1. ScRu2Bi in Fm-3m, #225: LDA (remark: doubtful: it includes the strain energy of another functional's geometry) heat of formation -0.25 eV per atom
2. monoclinic Cu2GeS3 in Cc: HSE06 heat of formation -0.44 eV per atom [experiment: formation enthalpy = -226 kJ/mol, or -0.39 eV/atom (298 K, EMF)]
3. ordered Hg0.4Zn0.6Se0.6S0.2Te0.2 in Pm, #6: PBEsol heat of formation -0.40 eV per atom
4. Ba3TaNbTiO9 in P3m1, #156: r2SCAN heat of formation -3.30 eV per atom
5. ordered Ta0.625Nb0.375Co in Cm, #8: PBEsol heat of formation -0.23 eV per atom
6. BaSrCaRuO6 in F-43m, #216: PBEsol (remark: not the ground state) heat of formation -2.25 eV per atom
7. TaWGe in P-62m, #189: PBEsol heat of formation -0.19 eV per atom
8. BaZn2Al in R-3m, #166: PBEsol heat of formation -0.18 eV per atom
9. MnRhNiAl in F-43m: TM (remark: doubtful: it includes the strain energy of another functional's geometry) heat of formation -0.53 eV per atom
10. Lu2Si2O7 in C2/m: TPSS (remark: doubtful: it includes the strain energy of another functional's geometry) heat of formation -3.30 eV per atom
11. V3Rh2Pt3 in Pm, #6: MACE-MPA-0 (machine-learned potential) heat of formation -0.47 eV per atom
12. PdCuIn4 in I422: r2SCAN heat of formation -0.24 eV per atom
13. Co3PtNi2 in C2/m, #12: PET-OMat-S (machine-learned potential) heat of formation -0.01 eV per atom
14. ordered Ge0.2Si0.8 in I41/amd, #141: LAK (remark: doubtful: it includes the strain energy of another functional's geometry) heat of formation 0.02 eV per atom
15. ordered ZnSe0.5Te0.5 in I-42d, #122: PET-MAD-S 1.6+D3(BJ) (machine-learned potential) heat of formation -0.70 eV per atom
16. BaY2O2 in I4/mmm, #139: r2SCAN+rVV10 heat of formation -2.54 eV per atom